Simulation summary

formula & case & theory & result \\
\hline
SiHCl2 adsorbate on the silicon-terminated (111) face of C54-structured TiSi2 already covered by 8.8 additional silicon atoms per square nanometer & surface cell area 1.36 nm² & rev-vdW-DF2 & shortest bond from adsorbate Si to surface Si 2.33 Å; longest Cl–Si bond in the adsorbed species 2.07 Å; silicon–hydrogen bond length in the adsorbate 1.49 Å \\
SiHCl adsorbed on the Si-terminated (10-11) surface of hexagonal MoSi2 & - & rev-vdW-DF2 & shortest bond from adsorbate Si to surface Si 2.42 Å; shortest adsorbate-to-substrate Si–Mo bond distance 2.50 Å; silicon–hydrogen bond length in the adsorbate 1.50 Å; silicon–chlorine bond length in the adsorbate 2.10 Å \\